First-principles data

2H-WS2 (P63/mmc), Br on S's site, in the growth that favours it most, with chemical potentials relative to the elements of -1.08 eV for Br and -1.37 eV for S | r2SCAN+rVV10 with HSE06 band edges (remark: not converged with the cell's size; not checked against measurements) | formation energy (charge -1, Fermi level at VBM) 3.62 eV
a-In–Ga–Zn–O with cation ratio In:Ga:Zn = 5:1:6, O atom (bonded to 2 Ga and 2 Zn at 1.83 to 2.49 Å), quenched, defect-free, sample ID 3 | LAK on r2SCAN geometries (remark: such values missed their lab check; a learned potential made the glass) | C_Q(¹⁷O) 4.47 MHz
bare Pt(111), tetrakis(dimethylamido)hafnium adsorbed on a full inhibitor layer of 3-hexyne (bound by hexyne → C6H9* + ½ H2; 3.0 per nm²), 1.67 nm² cell | transition-state theory on r2SCAN+rVV10 (remark: not checked against measurements; with estimated vibrations) | Arrhenius desorption activation energy of the intact molecule at 250 °C 0.67 eV | lg(A/s⁻¹) for desorption of the undissociated molecule, T = 250 °C 19.1 | log10[k_des,mol (s⁻¹)] at 150 °C 11.1 | log10[k_des,mol (s⁻¹)] at 250 °C 12.6
amorphous SiO2 with 4.1 OH per nm², reaction Al(iBu)3 → AlC8H18* + C4H9* (Al(iBu)3 = triisobutylaluminium), 1.45 nm² cell, gas at 10 Pa | transition-state theory on rev-vdW-DF2//r2SCAN+rVV10 (remark: this method missed its lab check on sticking probabilities; one patch of a glass that a learned potential made; the product can fall back, so it assumes a further step that takes 1 s; the slab has a lower form; with estimated vibrations) | base-10 logarithm of the per-site net rate in s⁻¹ at 150 °C, assuming no competing reactions -2.6 | base-10 logarithm of the per-site net rate in s⁻¹ at 250 °C, assuming no competing reactions -2.8 | base-10 logarithm of the per-site net rate in s⁻¹ at 350 °C, assuming no competing reactions -3.0 | base-10 logarithm of the per-site net rate in s⁻¹ at 450 °C, assuming no competing reactions -3.9
reaction Hhfac* → hfac* + H* on Ru(0001), Hhfac: hexafluoroacetylacetone (enol), hfac: hexafluoroacetylacetonate | r2SCAN+rVV10//rev-vdW-DF2 (remark: not checked against measurements) | reaction energy with each species adsorbed separately -0.55 eV
YAl3N4 (Cm), interstitial Co, an ordered alloy | r2SCAN with HSE06 band edges (remark: a lower state may be missing; less sure for a partly filled d or f shell; the host's gap may be too narrow) | (0/+) level relative to the valence band maximum 2.61 eV | (0/+) level's depth below the conduction band minimum 1.10 eV | (-/0) level relative to the valence band maximum 3.25 eV | (-/0) level's depth below the conduction band minimum 0.46 eV
Lu-doped wurtzite Al0.75Sc0.25N with Lu on 8.33% of cation sites, 0 GPa, Al32Sc12Lu4N48 quasirandom supercell, single configuration | DFT-LDA (remark: not checked against measurements) | a lattice parameter 3.257 Å | unit-cell dimension along the c axis 4.950 Å
cleavage of one H atom from adsorbed CH3CC to form CH2CC* and H* on the Sc/Si termination of ScSi(010) (axes chosen so that c < a < b) | harmonic transition-state theory on optB88-vdW//rev-vdW-DF2 (remark: the same calculation in rev-vdW-DF2 missed its lab check on barriers) | 200 °C forward rate constant, log10(k/s⁻¹) 4.7 | 300 °C forward rate constant, log10(k/s⁻¹) 6.0 | 400 °C forward rate constant, log10(k/s⁻¹) 6.9 | log10 of the reverse rate constant in s⁻¹ at 300 °C, per site at unit coverages 4.0
aqueous conversion of [Ce(C5H7O2)(H2O)7]²⁺ (tricapped trigonal prismatic, doublet, ligand bound by 2 carbonyl O) to [Ce(C5H7O2)(H2O)6]²⁺ (square antiprismatic, doublet, ligand bound by 2 carbonyl O), balanced by liquid water; ligand, in any protonation state: acetylacetonate | r2SCAN-D4/SMD//B3LYP-D4 with no outer waters (remark: not checked against measurements; Ce's f orbital was held fixed, which can move it by several kJ/mol) | standard-state Gibbs free energy change (25 °C) 7.0 kJ/mol
near-interface V_O, SiO2 on the polar faces of GaN, 4.8 Å inside the a-SiO2 layer, measured from interface 2 with the N-face (000-1) of GaN, site bonded to 2 Si atoms, with the Fermi level at the GaN VBM and the O2 molecule as the chemical-potential reference | r2SCAN meta-GGA (remark: one site in one model; a nearby site is lower; a lower state of another sort isn't counted; not checked against measurements) | formation energy, charge state +2 4.30 eV
gas-phase reaction Ti(NMe2)3(NC4H8) → Ti(NMe2)3 + NC4H8, NC4H8: pyrrolidino | a collision-limit estimate on PBE0-D3(BJ) (remark: not checked against measurements) | log10 k_∞ (s⁻¹), upper bound, 200 °C -15.0 | log10 k_∞ (s⁻¹), upper bound, 300 °C -8.9 | log10 k_∞ (s⁻¹), upper bound, 400 °C -4.7
an O vacancy in amorphous In-Ga-Zn oxide (In:Ga:Zn = 1:2:1), 171-atom sample no. 8 | HSE06 (relaxed in HSE06) + transition-state theory with r2SCAN prefactors (remark: a learned potential made the glass; not checked against measurements; the highest saddle's energy is only estimated; corrected for the glass's own relaxation) | effective activation energy of defect diffusion, charge state +2, 100 to 400 °C 1.31 eV | log₁₀(D₀ / cm² s⁻¹) for charge state +2, 100–400 °C -1.6